gaseous Si(GeH3)(NMe2)3, name: tris(dimethylamino)(germyl)silane by G0W0@ωB97X-D3(BJ)//ωB97X-D3(BJ) => binding energy of occupied level 1 (counted from the highest, with levels of like energy grouped) 8.0 eV, binding energy of occupied level 2 (counted from the highest, with levels of like energy grouped) 8.7 eV, binding energy of occupied level 3 (counted from the highest, with levels of like energy grouped) 10.3 eV, binding energy of occupied level 4 (counted from the highest, with levels of like energy grouped) 11.6 eV, binding energy of occupied level 5 (counted from the highest, with levels of like energy grouped) 12.3 eV, binding energy of occupied level 6 (counted from the highest, with levels of like energy grouped) 13.1 eV
N diffusion along the coincidence interface of Ir(111) with N-terminated WC-type TaN(0001), commensurate 16:13 interface supercell, rotated 13.9°, TaN strained 2.7%/2.7% by r²SCAN (remark: this method missed its lab check; an idealized interface; some host atoms leave their sites in the lowest form) => energy of the interstitial N above the most stable state of N there 0.00 eV
a-GeSe₂, one CO2 molecule, transition state with closest guest–host pair O···Se at 2.85 Å, in one cell's bottleneck centred 2.62 Å from the nearest atom of the glass without the guest by r²SCAN+rVV10 (remark: a learned potential made the glass; the top is approximate, as no saddle converged) => harmonic wavenumber of the guest with the glass held still (7th highest mode) 90 cm-1, harmonic wavenumber of the guest with the glass held still (8th highest mode) 60 cm-1
pristine β-Si₃N₄(0001), O atom (bonded to C, and to Si of the surface; one of 2 alike) of intact adsorbed Mo(CO)6, adsorption density 0.67 nm⁻² by r²SCAN ΔSCF on r²SCAN+rVV10 geometries (remark: not checked against measurements; the surface is metastable, as it has a lower form; at best metastable, as a reacted form is lower) => core-level O 1s binding-energy shift (relative to O bonded to C in gaseous hexacarbonylmolybdenum) -1.74 eV, initial-state part of the O 1s shift (relative to O bonded to C in gaseous hexacarbonylmolybdenum) -0.84 eV, final-state (screening) part of the O 1s shift (relative to O bonded to C in gaseous hexacarbonylmolybdenum) -0.90 eV
a single Pd adatom at an A step (with a square microfacet) of Rh(111) by r²SCAN+rVV10 (remark: the slab's magnetism may be an artefact) => energy at the step's foot relative to the terrace -0.928 eV
substitutional In on the Ta site in amorphous Cu₅₀Ta₅₀, site average by PBEsol on r²SCAN geometries (remark: not checked against measurements; a learned potential made the glass; only 2 sites gave a value) => substitution energy (against bulk In and bulk Ta) 0.46 eV
amorphous Ga-Zn oxide (Ga:Zn = 1:2), O atom (bonded to 2 Ga and 1 Zn; 3.45 Å from the defect) at interstitial H (charge +1; as a hydroxyl; nearest metals Zn at 2.5 Å, Ga at 2.5 Å, Zn at 2.6 Å, Zn at 2.9 Å and Zn at 3.1 Å) by r²SCAN (remark: such values missed their lab check; a learned potential made the glass) => quadrupole coupling C_Q of ¹⁷O 4.97 MHz, field-gradient asymmetry η 0.34
F adatom on Si-terminated Mo₃Si(110) at an F precoverage of 5.9 nm⁻², periodic surface cell of 1.35 square nanometres by optB88-vdW//rev-vdW-DF2 (remark: the same calculation in rev-vdW-DF2 missed its lab check on clean surfaces) => adsorption energy (negative if bound) -4.40 eV, change in adsorption energy from the clean surface (positive if weaker) 0.68 eV